Compound & System & Theory & Remark & O K-edge absorption onset shift relative to the same atom without the defect [eV] & O K-edge absorption centroid shift relative to the same atom without the defect [eV] \\
\hline
non-crystalline InGaZnO$_{4}$ formed by cooling at 270 kelvin per picosecond & O atom (neighbours Zn at 1.91 Å (which has 4 O), Zn at 1.95 Å (3 O), Zn at 2.05 Å (4 O), In at 2.23 Å (5 O); 2.68 Å from the defect) at an O vacancy (charge 0; the missing O was bonded to 2 In, 1 Ga and 1 Zn; nearest metals Ga at 1.6 Å, In at 1.9 Å, Zn at 2.0 Å, In at 2.3 Å and In at 3.6 Å) & r2SCAN with a full core hole & such values missed their lab check; a learned potential made the glass & -0.10 & -0.05 \\